crystal & symmetry & system & functional & remark & result \\
\hline
Ba₆SnO₂ & C2/m, No. 12 & - & r2SCAN+rVV10 & elastically unstable & elastic tensor component C46 -1.2 GPa \\
La4Pb3 & I-43d & - & DFT-r2SCAN & - & Im ε_inter at ħω = 0.5 eV 22; Im ε_inter at ħω = 0.75 eV 35; Im ε_inter at ħω = 1 eV 29; Im ε_inter at ħω = 1.25 eV 20; Im ε_inter at ħω = 1.5 eV 17; Im ε_inter at ħω = 2 eV 17 \\
Sr₆BiO₈ & Fm-3m, No. 225 & - & DFT-r2SCAN & - & B_0 86 GPa \\
Y₃CuAg₂ & P4/mmm, No. 123 & - & DFT-r2SCAN & - & R(450 nm) 35 %; R(550 nm) 39 %; R(633 nm) 52 %; R(650 nm) 54 % \\
K₄MgCdSn₂ & P-6m2, No. 187 & - & DFT-r2SCAN & - & solar absorptivity of the opaque material 57 %; light transmittance τ_v of a 10 nm layer 25 %; hyperbolic bandwidth 0.00 eV; absorptive part ε_2 of the interband dielectric function averaged from 800 to 2500 nm 10 \\
La₃Ag₁₁ & Immm, No. 71 & - & DFT-r2SCAN & - & C_abs/V of a small sphere in water (400–700 nm) 30 μm²/μm³; C_abs/V of a small sphere in water (700–1350 nm) 5.0 μm²/μm³ \\
Si₇C & P-43m, No. 215 & - & DFT-HSE06 & - & calculated E_g 0.2 eV \\
Ca₃Ga₉Al₂ & Immm, No. 71 & - & DFT-r2SCAN & - & number of electrons in occupied 4s states per Ga atom 1.1; occupied Ga 4s band center relative to the Fermi level -6.49 eV; number of electrons in occupied 4p states per Ga atom 2.3; occupied Ga 4p band center relative to the Fermi level -3.48 eV; number of electrons in occupied 3p states per Al atom 2.1; occupied Al 3p band center relative to the Fermi level -3.98 eV \\
LaBi₂O₄I & P4/mmm, No. 123 & - & DFT-r2SCAN & - & bulk modulus 60.4 GPa \\
KTl2WCl8 & P2/m & - & r2SCAN+U+rVV10 & - & number of electrons in occupied 3p states per Cl atom 5.4; occupied Cl 3p band center relative to the valence band maximum -2.67 eV \\
C₁₂H₁₁ClN₂O & P2₁, No. 4 & - & r2SCAN+rVV10 & - & elastic tensor component C11 17.3 GPa; elastic tensor component C12 6.7 GPa; elastic tensor component C13 14.7 GPa; elastic tensor component C22 13.9 GPa; elastic tensor component C23 7.3 GPa; elastic tensor component C33 23.3 GPa \\
Hf₂Nb₂C₃ & C2/m, No. 12 & - & DFT-r2SCAN & - & elastic tensor component C46 -11.2 GPa \\
Mg₂Pd₉Ag & P4/mmm, No. 123 & - & DFT-r2SCAN & - & ε_1 at 633 nm -9.4; ε″(633 nm) 16 \\
Cu₃RuS₄ & I-42m, No. 121 & 99Ru Mössbauer spectroscopy & DFT-r2SCAN & - & ruthenium isomer shift referenced to metallic ruthenium -0.18 mm/s; nuclear quadrupole coupling constant of ruthenium -0.16 mm/s; V_zz(Ru) -2.07 ×10²¹ V/m²; Ru-site field-gradient asymmetry parameter 0.00 \\
Sc₅As₂P₂ & Cmce, No. 64 & - & DFT-r2SCAN & - & average volume per atom 19 Å^3/atom \\
Ru₂NbSn & I4/mmm, No. 139 & - & DFT-r2SCAN & - & C_abs/V of a small sphere in water (400–700 nm) 5.6 μm²/μm³; C_abs/V of a small sphere in water (700–1350 nm) 3.2 μm²/μm³ \\